Calculated properties

Calculations on tetragonal Al₂NiRu₂ in I4mm, #107 with HSE12 yield a DOS within ~0.2 eV of E_F of 0.537 states/eV per atom.
Calculations on ZrNiAuAl in P-3m1 with N12 yield a DOS within ~0.2 eV of E_F of 0.545 states/eV per atom.
With DFT (PBEsol), we obtain for the (001) surface plane of tetragonal AgCs₂F₄ in I4/mmm, #139 (thickness t = 14.4 Å) a DOS within ~0.2 eV of E_F of 0.458 states/eV per atom.
Calculations on the (110) surface plane of L10 NiFe (thickness t = 3.5 Å) with DFT (PBEsol) yield a DOS within ~0.2 eV of E_F of 0.992 states/eV per atom, a spin polarization near the Fermi level of -63.65 % and a largest atomic spin magnetic moment of 2.839 μ_B.
With DFT (PBEsol), we obtain for the (101) surface plane of tetragonal SnIn₂Ag₂ in P4/mbm, #127 (thickness t = 7.6 Å) (remark: doubtful) a DOS within ~0.2 eV of E_F of 0.382 states/eV per atom.
With r2SCAN meta-GGA, we obtain for the (100) surface plane of monoclinic VZrSe₄ in P2₁, #4 (thickness t = 11.1 Å) (remark: doubtful: the cells may differ in a second way, such as a distortion that only some of them made, so their differences needn't come from the stated change) a DOS within ~0.2 eV of E_F of 0.416 states/eV per atom, a spin polarization near the Fermi level of 61.94 % and a largest atomic spin magnetic moment of 1.398 μ_B.
With mBEEF, we obtain for tetragonal MnCaAsH in P4/nmm, #129 a DOS within ~0.2 eV of E_F of 0.372 states/eV per atom, a spin polarization near the Fermi level of -19.98 % and a largest atomic spin magnetic moment of 2.424 μ_B.
With r2SCAN meta-GGA, we obtain for the (110) surface plane of tetragonal SnZr₂ in I4/mmm, #139 (thickness t = 13.1 Å) a DOS within ~0.2 eV of E_F of 1.137 states/eV per atom.
Calculations on monoclinic Pt₅Ta in C2/m, #12 with r2SCAN meta-GGA yield a DOS within ~0.2 eV of E_F of 0.606 states/eV per atom.
With r2SCAN meta-GGA, we obtain for a thin film exposing the (110) face of GaZnScCa (around 7 angstroms thick, outermost calcium swapped out for magnesium) a DOS within ~0.2 eV of E_F of 0.544 states/eV per atom.
With DFT (PBEsol), we obtain for tetragonal PdIr₂Si₂ in P4/mbm, #127 a DOS within ~0.2 eV of E_F of 0.335 states/eV per atom, a shear modulus (VRH average) of 79.57 GPa, an isotropic Young's modulus in the Voigt–Reuss–Hill (VRH) scheme of 216.6 GPa, a C11 of 351.9 GPa, a C12 of 254.7 GPa and a C13 of 154.1 GPa.
With HSE06 hybrid DFT, we obtain for the (10-10) surface of Ta2Ni3Ge in P63/mmc (8.4 Å film) a DOS within ~0.2 eV of E_F of 0.848 states/eV per atom.
Calculations on hexagonal GaNiTi₄N₂ in P6̄m2, #187 with DFT (PBEsol) yield a DOS within ~0.2 eV of E_F of 0.704 states/eV per atom, a shear modulus (VRH average) of 91.33 GPa, an isotropic Young's modulus in the Voigt–Reuss–Hill (VRH) scheme of 235.0 GPa, a C11 of 316.1 GPa, a C12 of 119.9 GPa and a C13 of 114.8 GPa.
With HSE06 hybrid DFT, we obtain for the (101) surface plane of tetragonal ordered SrMg₀.₈Zn₀.₂ in P4/mmm, #123 (thickness t = 11.9 Å) a DOS within ~0.2 eV of E_F of 0.797 states/eV per atom.
With DFT (PBEsol), we obtain for tetragonal Ga₂GeBi in I4̄2d, #122 a DOS within ~0.2 eV of E_F of 0.493 states/eV per atom, a shear modulus (VRH average) of 6.72 GPa, an isotropic Young's modulus in the Voigt–Reuss–Hill (VRH) scheme of 19.29 GPa, a C11 of 52.25 GPa, a C12 of 46.84 GPa and a C13 of 47.15 GPa.
Calculations on the (111) surface plane of L12 Pd₃Mn in Pm3̄m, #221 (thickness t = 11.1 Å) with r2SCAN meta-GGA (remark: doubtful) yield a DOS within ~0.2 eV of E_F of 0.826 states/eV per atom.